* rhombohedral La2CoCuO6 (R-3): PBEsol electronic DOS in a window of about ±0.2 eV centered on the Fermi energy 0.593 states/eV per atom, spin polarization around the Fermi energy -93.31 %, isotropic shear modulus μ (Hill approximation) 54.42 GPa, E_VRH 148.3 GPa, elastic stiffness c11 251.3 GPa, elastic stiffness c12 155.4 GPa
* monoclinic V2Mo5 (001) (C2/m), 20.4 Å slab: BEEF-vdW electronic DOS in a window of about ±0.2 eV centered on the Fermi energy 0.657 states/eV per atom
* La3TiPd12 (P4/mmm), neutral La vacancy (site 2 of 2), 32-atom cell, from the pure elements: PBEsol formation energy 5.1 eV
* Cs2ZrO3 (Cmcm), neutral O interstitial, 36-atom cell, from the pure elements: HSE06 (remark: doubtful: it includes the strain energy of another functional's geometry) formation energy 0.0 eV
* orthorhombic W2RuCuAl4 (Pmm2), neutral Al vacancy (next to 6 Al, 2 Ru and 4 W), 32 atoms/cell: r²SCAN mean radial shift ⟨Δr⟩ of the defect's first neighbours (negative if inward) -0.053 Å, maximum displacement of a host atom from its unrelaxed position 0.231 Å
* stannite Cu2ZnSiTe4 (I-42m), Sn substituting for Te, 1 in 16: HSE06 theoretical HOMO-LUMO energy gap ΔE_HL 0.000 eV
* orthorhombic ordered Hg0.75Zn0.25S0.5Se0.5 (Pmm2), I substituting for S (next to 4 Hg), site fraction 1/8: r2SCAN-L theoretical HOMO-LUMO energy gap ΔE_HL 0.000 eV
* tetragonal YAgS2 (P-421m): r²SCAN directionally averaged hole effective mass (harmonic mean) 0.675 m₀
* cubic TiMn2Sb (Fm-3m): vdW-DF2 electronic DOS in a window of about ±0.2 eV centered on the Fermi energy 0.715 states/eV per atom, Fermi-surface average of v_F 2.147 10⁵ m/s, spin polarization around the Fermi energy -75.00 %, maximum local spin moment 0.581 μB
* YRh2Sn (P63/mmc), (10-10) surface, 7.7 Å film: AM05 electronic DOS in a window of about ±0.2 eV centered on the Fermi energy 0.798 states/eV per atom
* tetragonal Ba2Cu3Se2O2 (100) (I4/mmm), 4.0 Å slab: r²SCAN surface energy γ 0.7 J/m^2
* cubic MoAl (Fd-3m): PBEsol (remark: doubtful) Fermi-surface average of v_F 4.558 10⁵ m/s
* monoclinic potassium niobate (Pm), Hf substituting for K, site fraction 1/6: r²SCAN lattice parameter along the a axis 4.012 Å, lattice constant b 3.999 Å, cell length c 4.017 Å, relative variation of the volume per atom -0.971 %
* hexagonal UPt3 (0001), 5.0 Å slab: LDA electronic DOS in a window of about ±0.2 eV centered on the Fermi energy 2.031 states/eV per atom, spin polarization around the Fermi energy 80.78 %, maximum local spin moment 1.413 μB
* Cs2MoOF5 (I4mm), (100) surface, 9.7 Å film: PBEsol total magnetic moment per atom 0.1 Bohr magnetons per atom
* tetragonal MgAgCu2 (100) (I-4m2), 9.6 Å slab: LDA theoretical band-gap energy 0.0 eV
* tetragonal CaCo4P2 (P42/mnm): r2SCAN+rVV10 (remark: doubtful: a missing or small moment may come from starting with too little spin, or none) electronic DOS in a window of about ±0.4 eV centered on the Fermi energy 0.829 states/eV per atom
* tetragonal RbHI2 (I4/mcm): r2SCAN-L electron effective mass m* 0.78 m₀
* monoclinic Hf2SnSe6 (C2/m), free-standing 2D crystal, N = 2 layers: HSE06+D3 theoretical direct band gap 1.635 eV
* tetragonal TbNi2B2C (100) (I4/mmm), 7.0 Å slab: PBEsol surface energy γ 2.5 J/m^2
* tetragonal ordered In0.4Ga0.6P (I-4m2): DD-r2SCANH theoretical maximum gap around the Fermi energy 2.031 eV, theoretical HOMO-LUMO energy gap ΔE_HL 2.031 eV [measured: In0.4Ga0.6P (alloy, F-43m): band gap = 1.85 eV (approximate, 30-35 nm film made by In ion implantation into GaP(111) and annealing)]
* monoclinic ordered In0.125Ga0.375Al0.5As (C2): HSE06 cell volume per atom 24 Å³/atom
* cubic Nb11W5 (Pm-3m): PBEsol electronic DOS in a window of about ±0.4 eV centered on the Fermi energy 0.976 states/eV per atom
* tetragonal YbCuAs2 (100) (P4/nmm), 7.8 Å slab: r²SCAN (remark: doubtful) surface energy γ 1.0 J/m^2
* orthorhombic W3SeS (Cmcm): r2SCAN+rVV10 density 12.67 g/cm³, avg. NN distance r_NN 2.539 Å, lattice parameter along the a axis 4.195 Å, lattice constant b 19.72 Å, cell length c 4.200 Å, avg. distance from S to its 4 NNs 2.414 Å
* Ti2PdS6 (P-1): PET-OMAD-S+D3(BJ) (machine-learned potential) cell volume per atom 17 Å³/atom
* orthorhombic Sc5Co2Te (Fmmm), neutral antisite Te on the Co sublattice, 32-atom supercell, referenced to the pure elements: PBEsol formation energy -1.0 eV
* monoclinic Y4RhNi (C2/c): SOGGA (remark: doubtful: it includes the strain energy of another functional's geometry) enthalpy of formation -0.4 eV/atom
* CaGeTe2 (R-3m), P substituting for Te, 1 in 14: LDA theoretical maximum gap around the Fermi energy 1.525 eV, theoretical HOMO-LUMO energy gap ΔE_HL 0.000 eV
* tetragonal CdSnSb2 (I-42d): LDA cell volume per atom 33 Å³/atom
* TaNbVC2 (R3m), B substituting for C (next to 3 Ta and 3 V), 1 in 14: vdW-DF3-opt2 electronic DOS in a window of about ±0.4 eV centered on the Fermi energy 0.431 states/eV per atom
* rhombohedral Mg4Pt2PdAu (10-10) (R-3m), 5.2 Å slab: r²SCAN avg. NN distance r_NN 2.644 Å, extent of the slab's atomic coordinates along the surface normal 3.932 Å, minimum interatomic distance 2.588 Å